Computed values

According to band alignment in G0W0 (on r2SCAN's bands), the (0001) facet of Ba$_{2}$SF$_{2}$ (P-3m1, trigonal) has an ionisation energy by G0W0 at the most stable face of 5.91 eV and an electron affinity by G0W0 at the most stable face of 0.35 eV.
At the band alignment in G0W0 (on r2SCAN's bands) level, the (100) surface of rock-salt SrO (Fm-3m) shows an ionisation energy by G0W0 at the most stable face of 5.30 eV and an electron affinity by G0W0 of -0.32 eV. In the lab, SrO (Fm-3m) shows an electron affinity of 1 eV.
At the G0W0@r2SCAN, with the vacuum from r2SCAN level, the (001) facet of La$_{6}$Ac$_{2}$O$_{10}$NF (P2/m, monoclinic) shows an ionisation energy by G0W0 at the most stable face of 4.66 eV and an electron affinity by G0W0 of 0.78 eV.
At the band alignment in G0W0 (on r2SCAN's bands) level, the (100) facet of Ba$_{7}$SrTi$_{8}$O$_{24}$ (I4mm, tetragonal) (remark: about 1.1 eV more on a face of like energy) shows an ionisation energy by G0W0 at the most stable face of 6.41 eV and an electron affinity by G0W0 of 2.89 eV.
At the band alignment in G0W0 (on r2SCAN's bands) level, the (001) facet of Mg$_{2}$HfO$_{4}$ (P4$_{1}$22, tetragonal) shows an ionisation energy by G0W0 at the most stable face of 7.97 eV and an electron affinity by G0W0 at the most stable face of 0.35 eV.
According to band alignment in G0W0 (on r2SCAN's bands), the (100) surface of CsLiO (P21/c) has an ionisation energy by G0W0 at the most stable face of 3.29 eV and an electron affinity by G0W0 of -1.25 eV.
At the band alignment in G0W0 (on r2SCAN's bands) level, the (001) facet of Sr$_{4}$YAlO$_{6}$Cl$_{2}$ (Pmma, orthorhombic) shows an ionisation energy by G0W0 at the most stable face of 7.35 eV and an electron affinity by G0W0 at the most stable face of 1.28 eV.
According to band alignment in G0W0 (on r2SCAN's bands), the (101) facet of Ba$_{6}$Al$_{2}$O$_{9}$ (I4/m, tetragonal) has an ionisation energy by G0W0 at the most stable face of 5.72 eV and an electron affinity by G0W0 of 1.14 eV.
According to band alignment in G0W0 (on r2SCAN's bands), the (101) facet of Ge$_{2}$Se$_{3}$S (I2$_{1}$2$_{1}$2$_{1}$, orthorhombic) (remark: about 1.1 eV less on a face of like energy) has an ionisation energy by G0W0 at the most stable face of 7.22 eV and an electron affinity by G0W0 of 5.15 eV.
According to band alignment in G0W0 (on r2SCAN's bands), the (001) facet of Cs$_{2}$Li$_{4}$O$_{3}$ (I4/mmm, tetragonal) has an ionisation energy by G0W0 at the most stable face of 2.83 eV and an electron affinity by G0W0 of -1.30 eV.
According to band alignment in G0W0 (on r2SCAN's bands), the (0001) facet of Sr$_{2}$(CN$_{2}$)F$_{2}$ (P6$_{3}$/mmc, hexagonal) has an ionisation energy by G0W0 at the most stable face of 7.06 eV and an electron affinity by G0W0 at the most stable face of 0.63 eV.
According to G0W0@r2SCAN, with the vacuum from r2SCAN, the (0001) facet of Rb$_{3}$BO$_{3}$ (R-3c, rhombohedral) has an ionisation energy by G0W0 at the most stable face of 3.15 eV and an electron affinity by G0W0 of -1.30 eV.
At the band alignment in G0W0 (on r2SCAN's bands) level, the (100) facet of NaSiBO$_{4}$ (I-4, tetragonal) (remark: a learned potential puts a cut that couldn't be used 0.12 J/m² lower) shows an ionisation energy by G0W0 at the most stable face of 11.01 eV and an electron affinity by G0W0 at the most stable face of 1.34 eV.
At the G0W0@r2SCAN, with the vacuum from r2SCAN level, the (0001) facet of GaAl$_{3}$O$_{6}$ (R-3, rhombohedral) (remark: from the mean of two faces 0.6 eV apart) shows an ionisation energy by G0W0 at the most stable face of 8.60 eV and an electron affinity by G0W0 at the most stable face of 0.41 eV.
At the band alignment in G0W0 (on r2SCAN's bands) level, the (100) facet of RaSrSi$_{2}$N$_{4}$ (P2$_{1}$/c, monoclinic) shows an ionisation energy by G0W0 at the most stable face of 2.09 eV and an electron affinity by G0W0 of -2.11 eV.
According to band alignment in G0W0 (on r2SCAN's bands), the (100) facet of Ba$_{4}$Be$_{3}$SiO$_{6}$N$_{2}$ (C2, monoclinic) has an ionisation energy by G0W0 at the most stable face of 2.77 eV and an electron affinity by G0W0 of -2.12 eV.
At the band alignment in G0W0 (on r2SCAN's bands) level, the (0001) surface of CsYO2 (P63/mmc) shows an ionisation energy by G0W0 at the most stable face of 3.23 eV and an electron affinity by G0W0 of -1.73 eV.
According to G0W0@r2SCAN, with the vacuum from r2SCAN, the (110) facet of Al$_{8}$CON$_{6}$ (Pmn2$_{1}$, orthorhombic) has an ionisation energy by G0W0 at the most stable face of 6.89 eV and an electron affinity by G0W0 at the most stable face of 1.25 eV.
At the band alignment in G0W0 (on r2SCAN's bands) level, the (010) facet of BaBeO$_{2}$ (Cmce, orthorhombic) shows an ionisation energy by G0W0 at the most stable face of 6.39 eV and an electron affinity by G0W0 of -0.06 eV.
At the band alignment in G0W0 (on r2SCAN's bands) level, the (100) facet of Ca$_{4}$GeSiO$_{8}$ (P2$_{1}$/m, monoclinic) shows an ionisation energy by G0W0 at the most stable face of 6.44 eV and an electron affinity by G0W0 at the most stable face of -0.35 eV.
At the band alignment in G0W0 (on r2SCAN's bands) level, the (100) surface of KAl2O2N (Amm2) shows an ionisation energy by G0W0 at the most stable face of 6.52 eV and an electron affinity by G0W0 of 0.22 eV.
According to band alignment in G0W0 (on r2SCAN's bands), the (01-12) facet of SrHf(BO$_{3}$)$_{2}$ (R-3, rhombohedral) has an ionisation energy by G0W0 at the most stable face of 9.42 eV and an electron affinity by G0W0 at the most stable face of 1.13 eV.
At the band alignment in G0W0 (on r2SCAN's bands) level, the (100) facet of BaSr$_{2}$Si$_{3}$N$_{6}$ (P2$_{1}$/c, monoclinic) shows an ionisation energy by G0W0 at the most stable face of 2.46 eV and an electron affinity by G0W0 of -2.17 eV.
According to band alignment in G0W0 (on r2SCAN's bands), the (001) facet of Al$_{4}$B$_{6}$O$_{15}$ (P2$_{1}$, monoclinic) has an ionisation energy by G0W0 at the most stable face of 11.21 eV and an electron affinity by G0W0 at the most stable face of 2.70 eV.
According to band alignment in G0W0 (on r2SCAN's bands), the (110) facet of Be(HCO$_{3}$)$_{2}$ (P4$_{1}$22, tetragonal) has an ionisation energy by G0W0 at the most stable face of 9.66 eV and an electron affinity by G0W0 at the most stable face of -0.66 eV.
According to band alignment in G0W0 (on r2SCAN's bands), the (001) facet of barite-type RbClO$_{4}$ has an ionisation energy by G0W0 at the most stable face of 9.94 eV and an electron affinity by G0W0 at the most stable face of -0.20 eV.
At the band alignment in G0W0 (on r2SCAN's bands) level, the (201) surface of AlB3O6 (C2/m) (remark: the crystal distorts in a learned potential) shows an ionisation energy by G0W0 at the most stable face of 9.99 eV and an electron affinity by G0W0 at the most stable face of 1.13 eV.
At the band alignment in G0W0 (on r2SCAN's bands) level, the (010) facet of HgGa$_{2}$S$_{3}$Br$_{2}$ (Amm2, orthorhombic) shows an ionisation energy by G0W0 at the most stable face of 8.35 eV and an electron affinity by G0W0 of 5.12 eV.
At the band alignment in G0W0 (on r2SCAN's bands) level, the (001) facet of KNa$_{5}$Ba$_{3}$O$_{6}$ (P2$_{1}$/m, monoclinic) shows an ionisation energy by G0W0 at the most stable face of 3.27 eV and an electron affinity by G0W0 of -1.53 eV.
At the band alignment in G0W0 (on r2SCAN's bands) level, the (010) surface plane of LaAcN2 (Pna2_1, No. 33) shows an ionisation energy by G0W0 at the most stable face of 2.69 eV and an electron affinity by G0W0 of 1.11 eV.
At the band alignment in G0W0 (on r2SCAN's bands) level, the (110) facet of Mg$_{3}$WN$_{4}$ (Pmc2$_{1}$, orthorhombic) shows an ionisation energy by G0W0 at the most stable face of 5.80 eV and an electron affinity by G0W0 of 0.76 eV.
At the band alignment in G0W0 (on r2SCAN's bands) level, the (001) facet of CaAlGeN$_{3}$ (P2$_{1}$, monoclinic) shows an ionisation energy by G0W0 at the most stable face of 5.55 eV and an electron affinity by G0W0 at the most stable face of 0.49 eV.